Computed values

* (001) CuCl2 surface, reaction Cu* + 2 Cl* + Hdmae(g) → Cu vacancy + CuCl(dmae)(g) + HCl(g) (dmae = 2-dimethylaminoethoxide) at a top Cu atom (originally bonded to 4 Cl), surface area of 1.67 nm² per cell: r2SCAN+rVV10 (remark: this method missed its lab check on which materials etch; a lower magnetic state may exist) ΔE_rxn per atom removed (overall reaction) 3.23 eV
* fluorinated (-111) facet of m-ZrO2 carrying 18.0 F per square nanometre, reaction Zr* + 4 F* + 2 Hhfac(g) → Zr vacancy + ZrF2(hfac)2(g) + 2 HF(g) at a top Zr atom (originally bonded to 6 F; already out on the surface, 6.4 Å from its lattice site), after surface restructuring, in a cell of 1.33 nm²: HSE06-D3(BJ)//r2SCAN+rVV10 (remark: r2SCAN+rVV10 missed its lab check on which materials etch; the last uptake includes an O atom's return to its site; the surface has many rebuilt forms, and lower ones may exist; the surface is metastable, as it has a lower form) ΔE_rxn per atom removed (overall reaction) 2.11 eV
* fluorine-passivated α-Al2O3(0001) with 10.2 fluorine atoms per nm², reaction Al* + 3 F* + THF(g) → Al vacancy + AlF3(THF)(g) at a top Al atom (originally bonded to 3 F and 3 O), after surface restructuring, in a cell of 1.37 nm²: RPBE//r2SCAN+rVV10 (remark: not checked against measurements; the surface has many rebuilt forms, and lower ones may exist) ΔE_rxn per atom removed (overall reaction) 1.54 eV
* α-AlF3(11-20), reaction Al* + 3 F* + 2 HI(g) → Al vacancy + AlFI2(g) + 2 HF(g) at a top Al atom (originally bonded to 5 F), 1.39 nm² cell: HSE06-D3(BJ)//r2SCAN+rVV10 (remark: r2SCAN+rVV10 missed its lab check on which materials etch) ΔE_rxn per atom removed (overall reaction) 4.32 eV
* TiO2 bulk (I41/amd), etch reaction TiO2(s) + 4 Htfac(g) → Ti(tfac)4(g) + 2 H2O(g) (tfac = trifluoroacetylacetonate): rev-vdW-DF2//r2SCAN+rVV10 (remark: only r2SCAN+rVV10 has a lab check's verdict) ΔE_rxn per atom removed (overall reaction) 0.48 eV
* bulk CuBr (F-43m), etch reaction CuBr(s) + pyridine(g) → CuBr(py)(g) (py = pyridine): ωB97M-V//r2SCAN+rVV10 (remark: only r2SCAN+rVV10 has a lab check's verdict) ΔE_rxn per atom removed (overall reaction) 0.52 eV
* (110) NiF2 surface, reaction Ni* + 2 F* + Ga(NMe2)3(g) → Ni vacancy + NiF(NMe2)(g) + GaF(NMe2)2(g) at a top Ni atom (originally bonded to 5 F), surface area of 1.20 nm² per cell: rev-vdW-DF2//r2SCAN+rVV10 (remark: r2SCAN+rVV10 missed its lab check on which materials etch) ΔE_rxn per atom removed (overall reaction) 3.37 eV
* fluorinated MgO(111), with 13.1 F per nm², reaction Mg* + 2 F* + 2 SiCl4(g) → Mg vacancy + MgCl2(g) + 2 SiFCl3(g) at a top Mg atom (originally bonded to 3 O and 3 F), surface area of 1.22 nm² per cell: HSE06-D3(BJ)//r2SCAN+rVV10 (remark: r2SCAN+rVV10 missed its lab check on which materials etch) ΔE_rxn per atom removed (overall reaction) 5.74 eV
* CuCl bulk (F-43m), etch reaction CuCl(s) + 2 PMe3(g) → CuCl(PMe3)2(g): ωB97M-V//r2SCAN+rVV10 (remark: only r2SCAN+rVV10 has a lab check's verdict) ΔE_rxn per atom removed (overall reaction) -0.64 eV
* (001) SnF4 surface, reaction Sn* + 4 F* + 3 Ga(NMe2)3(g) → Sn vacancy + SnF(NMe2)3(g) + 3 GaF(NMe2)2(g) at a top Sn atom (originally bonded to 6 F), surface area of 1.65 nm² per cell: HSE06-D3(BJ)//r2SCAN+rVV10 (remark: r2SCAN+rVV10 missed its lab check on which materials etch) ΔE_rxn per atom removed (overall reaction) 3.31 eV
* (01-12) InF3 surface, reaction In* + 3 F* + Hacnac(g) → In vacancy + InF2(acnac)(g) + HF(g) (acnac = 4-iminopent-2-en-2-olate) at a top In atom (originally bonded to 6 F), surface area of 1.17 nm² per cell: HSE06-D3(BJ)//r2SCAN+rVV10 (remark: r2SCAN+rVV10 missed its lab check on which materials etch) ΔE_rxn per atom removed (overall reaction) 3.88 eV
* (-111) HfF4 surface, reaction Hf* + 4 F* + 3 CH3OH(g) → Hf vacancy + HfF(OCH3)3(g) + 3 HF(g) at a top Hf atom (originally bonded to 6 F), surface area of 1.78 nm² per cell: r2SCAN+rVV10 (remark: this method missed its lab check on which materials etch) ΔE_rxn per atom removed (overall reaction) 4.27 eV
* (110) ZnF2 surface, reaction Zn* + 2 F* + 2 H2O(g) → Zn vacancy + Zn(OH)2(g) + 2 HF(g) at a top Zn atom (originally bonded to 5 F), surface area of 1.65 nm² per cell: ωB97M-V//r2SCAN+rVV10 (remark: r2SCAN+rVV10 missed its lab check on which materials etch) ΔE_rxn per atom removed (overall reaction) 4.49 eV
* β-ZrF4(100) + 1 ZrF4 unit, reaction Zr* + 4 F* + 3 iPrOH(g) → ZrF(OiPr)3(g) + 3 HF(g) at the added Zr atom (originally bonded to 6 F), surface area of 1.54 nm² per cell: RPBE//r2SCAN+rVV10 (remark: r2SCAN+rVV10 missed its lab check on which materials etch) ΔE_rxn per atom removed (overall reaction) 1.36 eV
* bulk MnCl2 (R-3m), etch reaction MnCl2(s) + HNMe2(g) → MnCl(NMe2)(g) + HCl(g): HSE06-D3(BJ)//r2SCAN+rVV10 (remark: only r2SCAN+rVV10 has a lab check's verdict) ΔE_rxn per atom removed (overall reaction) 3.78 eV
* Ga2O3 bulk (C2/m), etch reaction 1/2 Ga2O3(s) + 3 HCl(g) + 2 PEt3(g) → GaCl3(PEt3)2(g) + 1.5 H2O(g): r2SCAN+rVV10 ΔE_rxn per atom removed (overall reaction) -2.40 eV
* GaF3(01-12) at its fivefold site, reaction Ga* + 3 F* + Htfac(g) → Ga vacancy + GaF2(tfac)(g) + HF(g) (tfac = trifluoroacetylacetonate) at a top Ga atom (originally bonded to 5 F), 2.01 nm² cell: RPBE//r2SCAN+rVV10 (remark: r2SCAN+rVV10 missed its lab check on which materials etch) ΔE_rxn per atom removed (overall reaction) 1.71 eV
* ScF3 (100) facet at its site of sixfold coordination, reaction Sc* + 3 F* + Ga(NMe2)3(g) → Sc vacancy + ScF2(NMe2)(g) + GaF(NMe2)2(g) at a top Sc atom (originally bonded to 6 F), surface area of 1.62 nm² per cell: RPBE//r2SCAN+rVV10 (remark: r2SCAN+rVV10 missed its lab check on which materials etch; includes a rearrangement of the surface; the vacancy's form may be peculiar to r2SCAN+rVV10) ΔE_rxn per atom removed (overall reaction) 4.51 eV
* δ-ZnCl2(100), reaction Zn* + 2 Cl* + 2 Htfac(g) → Zn vacancy + Zn(tfac)2(g) + 2 HCl(g) (tfac = trifluoroacetylacetonate) at a top Zn atom (originally bonded to 4 Cl), 1.82 nm² cell: r2SCAN+rVV10 (remark: this method missed its lab check on which materials etch) ΔE_rxn per atom removed (overall reaction) 2.73 eV
* (100) AgCl surface, reaction Ag* + Cl* + PMe3(g) → Ag vacancy + AgCl(PMe3)(g) at a top Ag atom (originally bonded to 4 Cl), surface area of 1.81 nm² per cell: rev-vdW-DF2//r2SCAN+rVV10 (remark: not checked against measurements; the whole slab distorted, so it may not be the real surface) ΔE_rxn per atom removed (overall reaction) 0.43 eV
* CoCl2(10-14) with an extra CoCl2 formula unit, reaction Co* + 2 Cl* + NH3(g) → CoCl2(NH3)(g) at the added Co atom (originally bonded to 4 Cl), surface area of 1.49 nm² per cell: r2SCAN+rVV10 (remark: not checked against measurements) ΔE_rxn per atom removed (overall reaction) 0.18 eV
* PdCl2 bulk (Pnnm), etch reaction PdCl2(s) + 2 HI(g) → PdI2(g) + 2 HCl(g): rev-vdW-DF2//r2SCAN+rVV10 (remark: only r2SCAN+rVV10 has a lab check's verdict; another spin state is close in energy) ΔE_rxn per atom removed (overall reaction) 1.40 eV
* PbF2 bulk (Fm-3m), etch reaction PbF2(s) + C2H6(g) → PbF(C2H5)(g) + HF(g): HSE06-D3(BJ)//r2SCAN+rVV10 (remark: only r2SCAN+rVV10 has a lab check's verdict) ΔE_rxn per atom removed (overall reaction) 3.96 eV
* MgCl2 bulk (R-3m), etch reaction MgCl2(s) + 2 CH3COOH(g) → Mg(CH3COO)2(g) + 2 HCl(g): HSE06-D3(BJ)//r2SCAN+rVV10 (remark: only r2SCAN+rVV10 has a lab check's verdict) ΔE_rxn per atom removed (overall reaction) 2.36 eV